Simulation summary

When layered hexagonal AlN co-doped with 4.17 cat% Li and 8.33 cat% Hf, held flat (relaxed lattice parameters and positions (zero stress), one Al42Hf4Li2N48 SQS, no configurational averaging) is calculated with r2SCAN+rVV10 (remark: not checked against measurements), the total energy relative to the wurtzite structure is 155.1 meV per formula unit.

When rock salt AlN with As on 2.08% of the anion sites (stress-free, Al48N47As cell) is calculated with r2SCAN+rVV10 (remark: this method missed its lab check), the total energy relative to the wurtzite structure is 366.1 meV per formula unit.

We ran DFT-PBEsol on rock salt Al0.67Sc0.33N with Zn on 4.17% of the cation sites and Hf on 4.17% of the cation sites (stress-free, one quasi-random Al28Sc16Hf2Zn2N48 cell) (remark: the same calculation in r2SCAN+rVV10 missed its lab check) and found that its total energy relative to the wurtzite structure is 24.7 meV per formula unit.

We ran DFT (LDA) on rocksalt Al0.67Sc0.33N co-doped with 4.17% Zn on the cation sublattice and 4.17% O on the anion sublattice (relaxed lattice parameters and positions (zero stress), one Al30Sc16Zn2N46O2 SQS, no configurational averaging) (remark: the same calculation in r2SCAN+rVV10 missed its lab check) and found that its total energy relative to the wurtzite structure is 28.6 meV per formula unit.

When layered hexagonal (held flat) AlN with Zn on 8.33% of the cation sites and Ge on 8.33% of the cation sites (stress-free, one quasi-random Al40Zn4Ge4N48 cell) is calculated with DFT-PBEsol (remark: not checked against measurements), the total energy relative to the wurtzite structure is 235.2 meV per formula unit.

When layered hexagonal (held flat) AlN with Sr on 12.5% of the cation sites and Si on 12.5% of the cation sites (stress-free, one quasi-random Al36Sr6Si6N48 cell) is calculated with DFT-r2SCAN (remark: not checked against measurements), the total energy relative to the wurtzite structure is 357.7 meV per formula unit.

We ran r2SCAN+rVV10 on layered hexagonal (held flat) AlN with Ga on 16.7% of the cation sites and Gd on 16.7% of the cation sites (stress-free, one quasi-random Al32Ga8Gd8N48 cell) (remark: not checked against measurements) and found that its total energy relative to the wurtzite structure is 290.8 meV per formula unit.

We ran DFT-PBEsol on layered hexagonal GaN co-doped with 4.17 cat% Be and 4.17 cat% Zr, held flat (relaxed lattice parameters and positions (zero stress), one Ga44Be2Zr2N48 SQS, no configurational averaging) (remark: not checked against measurements) and found that its total energy relative to the wurtzite structure is 407.3 meV per formula unit.

When rock salt GaN with Mg on 6.25% of the cation sites and W on 2.08% of the cation sites (stress-free, one quasi-random Ga44Mg3WN48 cell) is calculated with r2SCAN+rVV10 (remark: this method missed its lab check), the total energy relative to the wurtzite structure is 758.5 meV per formula unit.

We ran DFT (LDA) on flat-constrained layered hexagonal AlN with 4.17% As substitution on the anion sublattice (no external stress, supercell composition Al48N46As2) (remark: not checked against measurements) and found that its total energy relative to the wurtzite structure is 249.9 meV per formula unit.

We ran DFT (LDA) on Al0.67Sc0.33N in the NaCl (B1) structure containing 4.17% magnesium and 4.17% hafnium on the metal sites (relaxed lattice parameters and positions (zero stress), one Al28Sc16Hf2Mg2N48 SQS, no configurational averaging) (remark: the same calculation in r2SCAN+rVV10 missed its lab check) and found that its total energy relative to the wurtzite structure is -26.9 meV per formula unit.

We ran r2SCAN+rVV10 on zinc blende BeO with Zn on 25% of the cation sites (stress-free, one quasi-random Be36Zn12O48 cell) (remark: not checked against measurements) and found that its total energy relative to the wurtzite structure is 16.3 meV per formula unit.